Computed values

a bilayer of WSSe (Se-W-S from the bottom) on WSSe (S-W-Se from the bottom) in AbA AbA stacking, under a vertical pressure of 8 GPa, sites lettered from the bottom, anions in capitals | HSE06-D3(BJ) on r2SCAN+rVV10 geometries (remark: not checked against measurements; sensitive to the layer spacing, which this method didn't relax) | energy (enthalpy) relative to AbA BcB stacking: 394.33 meV per unit cell
MoSSe homobilayer stacked AbA AbA, atomic sequence S-Mo-Se-Se-Mo-S from the bottom, under a vertical pressure of 8 GPa, sites lettered from the bottom, anions in capitals | r2SCAN+rVV10 (remark: not checked against measurements) | energy (enthalpy) relative to AbA BcB stacking: 309.25 meV per unit cell | interlayer spacing between the facing atomic planes: 3.303 Å